* CsAsS2 (#14): HSE06 calculated minimum direct energy gap 3.36 eV
* rhombohedral BiFeO3 (R3c): HSE06+D3 calculated minimum direct energy gap 3.47 eV, ρ 8.57 g cm⁻³; vs lab value: density = 8.4 g/cm³
* zinc-blende BePo: HSE06 calculated minimum direct energy gap 2.52 eV
* KMnWF6 (#146): r²SCAN+U calculated minimum direct energy gap 3.76 eV